{"formula": "HfGeTe", "sg": "P4/nmm", "xc": "r²SCAN", "modulus of rigidity (G) [GPa]": 33, "Young's modulus [GPa]": 79}
{"formula": "CaY4Ni2Bi", "sg": "I4/mcm", "xc": "r²SCAN", "modulus of rigidity (G) [GPa]": 23, "Young's modulus [GPa]": 61}
{"formula": "Ca2UO5", "sg": "P2_1/c", "xc": "GGA-PBEsol", "modulus of rigidity (G) [GPa]": 33, "Young's modulus [GPa]": 88}
{"formula": "ErTaO4", "sg": "P2/c", "xc": "r²SCAN", "modulus of rigidity (G) [GPa]": 79, "Young's modulus [GPa]": 203}
{"formula": "Mg4GeS5", "sg": "R-3m", "xc": "r²SCAN", "modulus of rigidity (G) [GPa]": 53, "Young's modulus [GPa]": 129}
{"formula": "Ba8Be24O31", "sg": "C2", "xc": "r²SCAN", "modulus of rigidity (G) [GPa]": 78, "Young's modulus [GPa]": 197}
{"formula": "AgHg2AlTe4", "sg": "I-42m", "xc": "r2SCAN+rVV10", "modulus of rigidity (G) [GPa]": 15, "Young's modulus [GPa]": 40}
{"formula": "Ta9W", "sg": "R-3m", "xc": "r²SCAN", "modulus of rigidity (G) [GPa]": 73, "Young's modulus [GPa]": 196}
{"formula": "half-Heusler MgCuSb", "sg": "F-43m", "xc": "GGA-PBEsol", "modulus of rigidity (G) [GPa]": 41, "Young's modulus [GPa]": 103}
{"formula": "As2Te2Se", "sg": "R-3m", "xc": "r2SCAN+rVV10", "modulus of rigidity (G) [GPa]": 23, "Young's modulus [GPa]": 57}
{"formula": "GaAlSe3", "sg": "R3m", "xc": "r2SCAN+rVV10", "modulus of rigidity (G) [GPa]": 25, "Young's modulus [GPa]": 62}
{"formula": "NbVO5", "sg": "Cm", "xc": "r2SCAN+rVV10", "modulus of rigidity (G) [GPa]": 46, "Young's modulus [GPa]": 123}
{"formula": "Hf2TiPt3Zn3", "sg": "Cmcm", "xc": "GGA-PBEsol", "modulus of rigidity (G) [GPa]": 58, "Young's modulus [GPa]": 156}
{"formula": "TiCuAl4", "sg": "I4/mmm", "xc": "GGA-PBEsol", "modulus of rigidity (G) [GPa]": 71, "Young's modulus [GPa]": 177}
{"formula": "Ta3BC2", "sg": "Cmcm", "xc": "r²SCAN", "modulus of rigidity (G) [GPa]": 206, "Young's modulus [GPa]": 507}
{"formula": "NbSI2", "sg": "C2", "xc": "r2SCAN+D4", "modulus of rigidity (G) [GPa]": 15, "Young's modulus [GPa]": 36}